We ran optB88-vdW//rev-vdW-DF2 on the reaction HCOOH* → HCO* + OH* on Ir(211) precovered with 1.6 hfac per nm² (1.82 nm² cell, hfac: hexafluoroacetylacetonate) (remark: not checked against measurements) and found that its energy change of the surface reaction, each species adsorbed on its own is -0.58 eV.